DFT results

Within r²SCAN+U+rVV10, CuGa2O4 (P2_1/m, No. 11) is found to have a maximum on-site magnetic moment of 0.68 μB, a saturation magnetic polarisation Js of 0.00 T and an energy of the lowest non-ferromagnetic order relative to the ferromagnetic state of -3 meV per magnetic atom.
Within G0W0 from r²SCAN, AsCs3GeLi2P2 (P-1, No. 2) is found to have a calculated Eg^QP (G₀W₀) of 2.15 eV.
Ir2Mo6N3Os7 (Cm, No. 8) was studied in DFT (r2SCAN), where its atomic volume equals 12.9 A^3/atom.
Within DFT (r2SCAN), O2Sn (P321, No. 150) is found to have a magnetic moment per atom of 0.00 μ_B/atom.
NiPb2Bi2 (P4bm) was studied in DFT (r2SCAN), where its atomic volume equals 27.0 A^3/atom.
Within DFT (r2SCAN), the Co3GaLu2 (10-11) surface (P6_3/mmc, No. 194) is found to have a surface energy per unit area of 1.79 J m-2.
CsCuThSe3 (Cmcm) was studied in DFT (r2SCAN), where its bulk modulus B equals 30 GPa.
LiB4 (I-42m) was studied in DFT (r2SCAN), where its magnetic moment per atom equals 0.00 μ_B/atom.
The (0001) surface of RbHf5N6 (P-3m1) was studied in DFT (r2SCAN), where its work function equals 2.52 eV.
Within r²SCAN+rVV10, N4Na2Ta3 (P-3m1, No. 164) is found to have a formation enthalpy of -0.93 eV per atom.
the OTi5 (21-1) surface (C2/c, No. 15) was studied in DFT (r2SCAN), where its surface energy per unit area equals 2.29 J m-2.
Ca7Mg2Sb2Te6 (P-3m1) was studied in r²SCAN+rVV10, where its magnetic moment per atom equals 0.00 μ_B/atom.
AcBa5O18Ta4Zn2 (P2/m, No. 10) was studied in DFT (r2SCAN), where its atomic volume equals 13.7 A^3/atom.
Within DFT-PBEsol, Ni4ScSn (F-43m, No. 216) is found to have a formation enthalpy of -0.45 eV per atom.
Within HSE06+D3, As2Cs2GaLi (P-4m2, No. 115) is found to have an atomic volume of 26.0 A^3/atom.
Within DFT (r2SCAN), Al3HO5 (C2, No. 5) is found to have a mass per unit volume of 3.75 g/cc, a formation energy ΔEcp relative to the most competing phases of 40 meV/atom and an atomisation energy per atom of 5.94 eV per atom.